1. In2TeSe, ultrathin sheet: PBE+D3(BJ) a-axis lattice constant 4.157 angstrom, mean nearest-neighbour distance 2.747 angstrom, thickness d from the bottommost to the topmost atom 5.485 angstrom
2. InGaSe2, ultrathin sheet: PBE0@PBE (remark: doubtful) ionization energy 6.9 eV
3. TiTe2, ultrathin sheet, 2L, θ = 0°, Te aligned over a deeper Te atom: PBE+D3(BJ) density of states within about 0.2 eV of the Fermi energy 0.469 states/eV per atom, binding energy per unit area between the two layers 0.602 J/m²
4. GaS, ultrathin sheet, parallel bilayer, S-on-Ga stacking: PBE+D3(BJ) ionization energy 6.0 eV